DFT results

compound	case	method	remark	distance of the departing oxygen atom from the attacked calcium atom [Å]	Ca–H attack distance (target atom to the attacking atom of the molecule) [Å]	interatomic distance between the reacting molecule's attacking H and the migrating H [Å]	r(leaving O···transferred H) [Å]
non-crystalline CaMgSi<sub>2</sub>O<sub>6</sub>	reaction Ca-O + H2 → Ca-H + H-O of one molecule with one Ca-O bond, at one 2.33 Å bond picked as typical, with the attacked Ca bonded to 8 O, and the leaving O to 1 Si, 1 Mg and 2 Ca at angles of 84°, 91° and 140° to the bond, with the molecule beside it, before it reacts	r²SCAN+rVV10	a learned potential made the glass	2.35	4.05	0.75	2.41